[RPBE-D3//r²SCAN+rVV10] BH3 adsorbed on fluorinated α-Al2O3(0001), with 15.3 bridging F per nm², coverage 0.73 per nm², intact (remark: not checked against measurements): adsorption energy using one-half the total energy of free B2H6 as the zero = 0.87 eV
[ωB97X-D3(BJ)] gaseous AlHF⁻, singlet, anion of: fluorohydridoaluminium: harmonic frequency 1 of 3 (lowest to highest) = 636 1/cm, harmonic frequency 2 of 3 (lowest to highest) = 663 1/cm, harmonic frequency 3 of 3 (lowest to highest) = 1380 1/cm
[optB88-vdW//rev-vdW-DF2] the reaction SiHCH3* → CH3* + SiH* on Si-terminated hexagonal MoSi2(10-11) (remark: not checked against measurements): energy of reaction with all species adsorbed separately = -0.22 eV
[PBEsol + non-self-consistent spin-orbit coupling on rescaled r²SCAN geometries] Ir [Fm-3m], freestanding 0.77-nm-thick (100)-oriented thin film, 4 layers of atoms, upper face decorated with ordered nitrogen adatoms (6.7 nm⁻²), J ∥ [001], T = 300 K (remark: not checked against measurements): conductance per unit width in the ballistic limit (Fermi energy shifted by -0.2 eV) = 12.5 G₀/nm, conductance per unit width in the ballistic limit (Fermi energy shifted by -0.1 eV) = 13.1 G₀/nm, conductance per unit width in the ballistic limit (Fermi energy shifted by +0.1 eV) = 11.8 G₀/nm, conductance per unit width in the ballistic limit (Fermi energy shifted by +0.2 eV) = 11.9 G₀/nm
[PBE0-D3(BJ)] gaseous Cr(CO)5(N2): μ = 1.18 D, HOMO level = -7.15 eV, computed HOMO-LUMO energy gap = 5.40 eV, zero-point energy (ZPE) = 136.0 kJ mol⁻¹, S°_298 = 473 J/(mol K), strongest IR band position (harmonic) = 2092 1/cm
[DFT-HSE06] β-Si3N4 [P63/m], O on N's site next to P on Si's site, charge -1, spin 1/2, on the N site with 3 Si at a mean 1.73 Å, about C1 symmetry, nucleus: N with 2 Si at 1.64 to 1.65 Å, 2.45 Å from the atom with the most spin (remark: this charge is never the stable one): ¹⁴N Fermi contact hyperfine constant = 35.4 MHz, ¹⁴N dipolar HFCC A_dip (A∥ = A_iso + 2A_dip) = 4.54 MHz, ¹⁴N quadrupole coupling constant e²qQ/h = -1.35 MHz, η = 0.52, Voronoi spin population of the atom = 0.103 electrons, s-projected spin magnetization within the atom's PAW sphere = 0.012 electrons
[DD-r²SCAN] AlN, zirconium replacing aluminum (Zr_Al), most stable configuration of each charge state (remark: not checked against measurements): relaxation volume of the defect with charge 0 = 9.7 Å3, biaxial strain coefficient of the formation energy, (001) plane, tensile strain positive, charge state q = 0 = -286 meV/%, dE_f/dε for uniaxial stress ∥ [100] (ε > 0 in tension, q = 0, min. over orientations) = -125 meV/%, maximum ∂E_form/∂ε over orientations, uniaxial tension along [100] with lateral relaxation, charge state 0 = -90 meV/%
[DFT (LDA)] wurtzite-structure GaN with 8.33% of its cation sites occupied by B, (0001) layer biaxially strained by -1%, one quasi-random Ga44B4N48 structure, one polar domain (remark: the same calculation in r2SCAN+rVV10 missed its lab check): d33,f along the film normal = 1.23 pm/V
[DFT-HSE06] monoclinic HfO2, manganese replacing hafnium (Mn_Hf), charge +2, spin 5/2, about C1 symmetry, nucleus: O with 1 Mn at 2.05 Å and 2 Hf at 2.29 to 2.39 Å, 2.05 Å from the atom with the most spin: net p-electron spin within the atom's projector augmented-wave sphere = 0.696 electrons
[detailed balance with unit sticking on optB88-vdW//rev-vdW-DF2] CH3CHCH2 adsorbed on Ru(0001) (remark: the same calculation in rev-vdW-DF2 missed its lab check on binding energies): log10 of the desorption rate constant in s⁻¹ at 200 °C = 3.5, log10 of the desorption rate constant in s⁻¹ at 300 °C = 5.9, log10 of the desorption rate constant in s⁻¹ at 400 °C = 7.6
[HSE06 ΔSCF on r²SCAN geometries] amorphous InGaZnO4 quenched at 270 K/ps, Zn atom (neighbours O at 1.83, 1.88 and 1.97 Å; nearest metal Zn at 2.80 Å; 2.24 Å from the defect) at interstitial H (charge +1; as a hydroxyl; nearest metals Zn at 2.2 Å, Ga at 2.4 Å, Zn at 2.6 Å, Zn at 2.7 Å and In at 2.7 Å) (remark: not checked against measurements; a learned potential made the glass; without the cell's charged background, about 0.2 eV higher per unit of positive charge): Zn 2p binding energy relative to the average for zinc in the defect-free film = 1.16 eV
[DFT (LDA)] wurtzite-structure AlN with 16.7% of its cation sites occupied by Sc, σ = 0, single SQS configuration, Al40Sc8N48: κ_⊥ (static, perpendicular to c, fixed strain) = 8.95, clamped static relative permittivity along the c axis = 11.41
[rev-vdW-DF2] a-SiO2 terminated by OH at an areal density of 4.1 nm⁻², band of the symmetric N-C stretch of CH3 bonded to N (mixed with the rock of CH3 bonded to N; 2 modes per cell) at the reacting site before the step O-H* + O-Hf(C5H5)(NMe2)2* → (O)2Hf(C5H5)(NMe2)* + HNMe2 (earlier: HfCp(NMe2)3 binds at O-H and loses NMe2 as HNMe2), simulation cell of 1.5 nm² (remark: not checked against measurements; one small patch, and a learned potential made the glass): integrated IR absorption intensity per cell, polarised along the surface normal = 32 km/mol
[DFT-HSE06] 4H-SiC, vacancy–phosphorus defect pair (V_Si–P_C), at the hexagonal C site and the quasi-cubic Si site, total magnetic moment 1 μB (charge -2) and 0 μB (charge -3), metastable state of charge -3 (remark: the same atoms are lower as another defect; such energies were too low in their lab check): E_opt (vertical), electron photoionization to the conduction band from charge -3 = 0.64 eV, vertical emission energy for radiative hole capture at charge state -3 = 2.50 eV
[DFT-HSE06] Si, zinc at an interstitial site (Zn_i), charge +1, spin 1/2, about Td symmetry, nucleus: Si with 4 Si at 2.35 to 2.36 Å, 4.54 Å from the atom with the most spin, mean of 12 alike (remark: probably depends on the cell's size; the isotropic part lacks core polarization): isotropic HFCC of ²⁹Si = -3.06 MHz, axial component b of the ²⁹Si hyperfine tensor (A∥ = a + 2b) = -0.94 MHz
[DFT-HSE06] rutile TiO2 [P42/mnm], F on O's site, charge 0, spin 1/2, about Cs symmetry, nucleus: Ti with 6 O at 1.91 to 2.03 Å, 3.54 Å from the atom with the most spin (remark: hardly checked against measurements for such a metal; the orbital term is left out, and may be large): dipolar hyperfine constant T for ⁴⁷Ti (A∥ = a_iso + 2T) = -0.43 MHz